{"formula": "alpha-quartz SiO2", "sg": "P3221", "case": "P on Si's site next to Sn on Si's site, net spin 0 μB at charge +1 and 1 μB at charge 0", "xc": "HSE", "remark": "one vibration describes it poorly; such values missed their lab check", "Huang–Rhys factor in charge state +1, starting from the geometry of charge state 0": 93, "effective mode energy in charge state +1, one-dimensional +1/0 configuration coordinate [meV]": 20, "Huang–Rhys factor in charge state 0, starting from the geometry of charge state +1": 58, "effective mode energy in charge state 0, one-dimensional +1/0 configuration coordinate [meV]": 25, "full width at half maximum of the emission band at 0 K for electron capture at charge +1 [eV]": 0.49, "PL band width W(0 K) for hole capture by the 0 state [eV]": 0.62}